{"formula": "Cu2HgSiTeS3", "sg": "Cm", "case": "(0 0 1) surface", "xc": "DFT-r2SCAN", "surface energy γ [J/m²]": 0.30}
{"formula": "Lu4Ti3O12", "sg": "P1", "xc": "DFT-r2SCAN", "bulk modulus K [GPa]": 155}